Simulation summary

- PdAu2Al6 (space group Immm), (001) surface, 12.6 Å film: r2SCAN meta-GGA DOS within ~0.2 eV of E_F 0.372 states/eV per atom
- SmPdP(11-20) (space group P6_3/mmc), 8.3 Å thick: DFT (PBEsol) DOS within ~0.2 eV of E_F 2.942 states/eV per atom, spin polarisation in the vicinity of the Fermi level 87.69 %, largest local spin magnetic moment μ_spin 5.501 μ_B
- PtBiSe(001) (space group P2_13), 12.9 Å thick: MS-PBEl DOS within ~0.2 eV of E_F 0.339 states/eV per atom
- YMn2GeSi, (100) film, about 8 Å thick, with Fe for the outermost Mn: r2SCAN meta-GGA DOS within ~0.2 eV of E_F 0.648 states/eV per atom, spin polarisation in the vicinity of the Fermi level -14.08 %, largest local spin magnetic moment μ_spin 3.103 μ_B